crystal, functional, remark, separation energy [J m-2]
"CSL Σ3 asymmetric tilt grain boundary (11-1)/(-1-15), common axis [1-10], in fcc gold", DFT-r2SCAN, not checked against measurements; a lower structure may exist, 1.63
the Σ13 (320)[001] symmetric tilt grain boundary in fluorite NiSi2, DFT-r2SCAN, not checked against measurements; the cut leaves faces that lie above the crystal's plain ones, 1.84
"CSL Σ3 asymmetric tilt grain boundary (33-1)/(1 1 13), common axis [1-10], in fcc iridium", DFT-PBEsol, not checked against measurements; the cut leaves faces that lie above the crystal's plain ones, 5.50
Σ13(431)[-111] symmetric tilt GB in fcc Cu, DFT-PBEsol, not checked against measurements, 2.96